{"formula": "Hf5Zr", "sg": "P-6m2", "xc": "PET-MAD-S 1.6 (machine-learned potential)", "ΔH_f [eV atom⁻¹]": 0.0}
{"formula": "PbSi3C4", "sg": "P3m1", "case": "Ta_Pb defect, 1 out of 4", "xc": "r2SCAN+rVV10", "substitution energy [eV]": -3.6}
{"formula": "niobium diarsenide (NbAs2)", "sg": "C2/m", "case": "(100) facet, film thickness 16.4 Å", "xc": "LDA", "workfunction [eV]": 4.9}
{"formula": "Pd2Si", "sg": "P-62m", "case": "Bi substituting for Si (site 2 of 2), 16.7% Bi", "xc": "PBEsol", "density of states N(E) averaged over approximately E_F ± 0.4 eV [states/eV per atom]": 0.180}
{"formula": "In4Ga3AlN8", "sg": "P-4", "xc": "PBEsol", "cell parameter a [angstrom]": 4.729, "unit cell dimension c [angstrom]": 9.416}
{"formula": "Ga2AlPAs2", "sg": "I-4m2", "case": "neutral P_Ga defect, supercell size: 30 atoms", "xc": "PBEsol", "calculated largest energy gap near the Fermi level [eV]": 0.533, "calculated energy gap between occupied and unoccupied states [eV]": 0.348}
{"formula": "In2GaAlO6", "sg": "R3", "case": "Hg substituting for Ga, 1 in 4", "xc": "MACE-MPA-0 (machine-learned potential)", "substitution energy [eV]": 4.9}
{"formula": "HfZrTi2Si8", "sg": "Cm", "xc": "SevenNet-l3i5 (machine-learned potential)", "ΔH_f [eV atom⁻¹]": -0.6}
{"formula": "Hf3SSe5", "sg": "P3m1", "case": "neutral V_S defect, 36-atom supercell, elemental reference states", "xc": "PET-OMat-S+D3(BJ) (machine-learned potential)", "formation enthalpy [eV]": 4.2}
{"formula": "HfZrTi2O8", "sg": "P1", "xc": "PBE", "cell volume per atom [Å3/atom]": 11}
{"formula": "NaBi", "case": "(110) slab, t_film ≈ 12 Å, surface ∥ parent {100}_cubic", "xc": "LDA", "remark": "doubtful", "density of states N(E) averaged over approximately E_F ± 0.2 eV [states/eV per atom]": 0.611}
{"formula": "ordered WGe0.5Si1.5", "sg": "Cmmm", "case": "(010) facet, film thickness 11.9 Å", "xc": "LDA", "workfunction [eV]": 4.5}
{"formula": "Ga2TeSe", "sg": "P-3m1", "case": "sheet, 1 layer", "xc": "PET-MAD-S 1.6+D3(BJ) (machine-learned potential)", "cleavage energy E_cl [J/m2]": 0.3}
{"formula": "cadmium germanium nitride (CdGeN2)", "sg": "P3m1", "case": "(11-20) facet, film thickness 6.6 Å", "xc": "PBEsol", "γ_surf [J/m2]": 0.7}
{"formula": "InGa5N6", "sg": "P3m1", "xc": "HSEsol", "calculated largest energy gap near the Fermi level [eV]": 1.809, "calculated energy gap between occupied and unoccupied states [eV]": 1.809}
{"formula": "LiAl3", "case": "(100) slab, thickness of about 10 Å, with substitution of the outermost Al by In", "xc": "PBE", "average nearest-neighbor distance [angstrom]": 2.821, "shortest interatomic distance between a substituted site and the remainder of the film [angstrom]": 2.757}